Calculated properties

At the DFT-r2SCAN level, KZnGaP2 (I-4m2) shows a cell volume per atom of 22.0 Å^3/atom.
At the r²SCAN+U level, yttrium borate (R-3c) shows an enthalpy of formation of -3.43 eV/atom.